According to DFT (PBEsol), Sc4C3 (I-43d) has a median photon energy hν for optical transitions of 2.499 eV.

At the r²SCANh level, PdGeSe3 (C2/m, monoclinic) shows a median photon energy hν for optical transitions of 4.330 eV.

According to DFT-LDA, rutile SnO2 (P42/mnm) has a median photon energy hν for optical transitions of 8.860 eV.

At the B3PW91 level, Sr2PbS3 (C2/c, monoclinic) shows a median photon energy hν for optical transitions of 5.919 eV.